DFT results

Pd5Sr (No. 191) | r2SCAN meta-GGA | bandwidth of hyperbolic dispersion: 0.00 eV | average interband dielectric loss factor ε″ over the 800–2500 nm band: 36
LaMg2Pt (No. 63) | r2SCAN meta-GGA | bandwidth of hyperbolic dispersion: 0.00 eV | average interband dielectric loss factor ε″ over the 800–2500 nm band: 34
RbTh2Se6 (Immm) | r2SCAN+rVV10 | bandwidth of hyperbolic dispersion: 1.53 eV | average interband dielectric loss factor ε″ over the 800–2500 nm band: 0.03
BaZn11 (No. 141) | r2SCAN meta-GGA | bandwidth of hyperbolic dispersion: 0.00 eV | average interband dielectric loss factor ε″ over the 800–2500 nm band: 59
CaGa2NiRh (No. 119) | r2SCAN meta-GGA | bandwidth of hyperbolic dispersion: 0.00 eV | average interband dielectric loss factor ε″ over the 800–2500 nm band: 31
Pt2W (No. 139) | r2SCAN meta-GGA | bandwidth of hyperbolic dispersion: 0.00 eV | average interband dielectric loss factor ε″ over the 800–2500 nm band: 57
Au4Y2Zn5 (No. 69) | r2SCAN meta-GGA | bandwidth of hyperbolic dispersion: 0.00 eV | average interband dielectric loss factor ε″ over the 800–2500 nm band: 56
GaGeSnY2 (No. 59) | r2SCAN meta-GGA | bandwidth of hyperbolic dispersion: 0.00 eV | average interband dielectric loss factor ε″ over the 800–2500 nm band: 30
AgCaIn (No. 62) | r2SCAN meta-GGA | bandwidth of hyperbolic dispersion: 0.00 eV | average interband dielectric loss factor ε″ over the 800–2500 nm band: 36
Mo3NbVW (No. 11) | r2SCAN meta-GGA | bandwidth of hyperbolic dispersion: 0.00 eV | average interband dielectric loss factor ε″ over the 800–2500 nm band: 40
Sc2Zr3 (No. 166) | r2SCAN meta-GGA | bandwidth of hyperbolic dispersion: 0.00 eV | average interband dielectric loss factor ε″ over the 800–2500 nm band: 44
In3Mg6Ni (No. 58) | r2SCAN meta-GGA | bandwidth of hyperbolic dispersion: 0.00 eV | average interband dielectric loss factor ε″ over the 800–2500 nm band: 67
AlCd3Sc4 (No. 123) | r2SCAN meta-GGA | bandwidth of hyperbolic dispersion: 0.00 eV | average interband dielectric loss factor ε″ over the 800–2500 nm band: 21
BiNRhSr2 (No. 123) | r2SCAN+rVV10 | bandwidth of hyperbolic dispersion: 0.84 eV | average interband dielectric loss factor ε″ over the 800–2500 nm band: 20
CaMg3Ni2 (No. 191) | r2SCAN meta-GGA | bandwidth of hyperbolic dispersion: 0.00 eV | average interband dielectric loss factor ε″ over the 800–2500 nm band: 25
ordered Mg1.5Zn0.5Cu (No. 123) | r2SCAN meta-GGA | bandwidth of hyperbolic dispersion: 0.00 eV | average interband dielectric loss factor ε″ over the 800–2500 nm band: 33